Q: What does PET-MAD (a learned potential) give for a Σ3(111) boundary in copper, modeled in a 4-fold cell, with S occupying interstitial void 1 and both the roomy and the compressed host site vacant?
A: The average segregation energy per defect is -0.441 eV, the interfacial energy of the grain boundary is 0.786 J m-2 and the excess volume ΔV/A is 1.10 angstrom.

Q: What does PET-MAD (a learned potential) give for a Σ3(111) grain boundary in Mo with C at interstitial site 3?
A: The average segregation energy per defect is -0.756 eV and the excess volume ΔV/A is 0.584 angstrom.

Q: What does HSE06 (CP2K, on relaxed structures) give for arsenic diffusion via the Si⁰–Si²⁺–O pathway at the -1.2% strained SiO2/Si(001) interface (model B, entry 21, d(Si–Si) = 2.35 Å, ∠Si–O–Si = 142°)?
A: The final-state energy relative to the initial state of the hop is 1.40 eV and the activation energy for migration is 2.71 eV.

Task: estimate the a tunnelling model on r²SCAN (VASP, relaxed) result for substitutional Sn on Ge site 4, coordinated by 1 Ti, 3 Ge and 1 Si, in atomic layer 2 of the Si0.5Ge0.5/amorphous Ti0.33(Si,Ge)0.67 interface (sample 4).
Answer: log10(contact resistivity in ohm-cm²) -9.16

Q: What does HSE06 (VASP, on a learned potential's structure) give for one Pb atom moving from O to O past the Ge-substituted Si⁴⁺ site at the interface between (001) silicon and SiO2 (model A, Si-O-Si angles of 131° and 146° around site 5) under a strain of +4.2%?
A: The formation energy with the atom's chemical potential taken in crystalline Si is 1.16 eV and the final-state energy relative to the initial state of the hop is 0.141 eV.

Q: What does r²SCAN (our DFT code, on a learned potential's structure) give for a Σ13(510) W grain boundary with B at interstitial site 1 and a vacancy at the spacious site?
A: The area-specific resistance is 2.022 fΩ m².

Task: estimate the PET-MAD (a learned potential) result for oxygen on a monolayer of Ru on Rh(111) at +0.7% strain.
Answer: adsorption energy of atomic oxygen at 1/4 monolayer coverage -3.96 eV, ΔE_ads(O, 1/4 → 1/2 ML) -3.49 eV, differential O chemisorption energy (1/2 → 1 ML) -2.58 eV and perpendicular O–substrate stretch at θ = 1/4 ML 523 cm⁻¹

Q: What does the mean of r²SCAN and BEEF-vdW give for oxygen on Ir(111) at +2.5% strain?
A: The adsorption energy of atomic oxygen at 1/4 monolayer coverage is -1.80 eV, the ΔE_ads(O, 1/4 → 1/2 ML) is -1.41 eV, the differential O chemisorption energy (1/2 → 1 ML) is -0.724 eV and the E(swapped) − E(unswapped) for the top two layers under oxygen is 0.00 eV per atom.